DFT results

crystal	space group	theory	remark	magnetic moment per atom [μ_B/atom]
CsYCoS3	Cmcm	r²SCAN+rVV10	-	0.00
Sm2SF4	R-3m	PBE	4f moments left out	0.00
CoSe	P-3m1	r²SCAN	-	0.00
Lu3Y2P4 (lutetium yttrium phosphide)	P-3m1	PBE	-	0.06
MnBe4Zn intermetallic	F-43m	r²SCAN	-	0.54
Th2Au2Sn intermetallic	P4/mbm	r²SCAN	-	0.00
HfP2O6F2	P-3m1	r²SCAN+D4	-	0.00
NaSrP (sodium strontium phosphide)	P-62m	r²SCANh	-	0.00